First-principles data

Within HSE06 at r2SCAN's lattice, Si on As's site next to interstitial H in cubic BAs (space group F-43m) (charge 0, Cs symmetry) is found to have a length of the H–B bond at the defect center in a supercell of 64 lattice sites with single-k-point sampling of 1.215 Å and a length of the Si–H bond at the defect center in a supercell of 64 lattice sites with single-k-point sampling of 1.585 Å.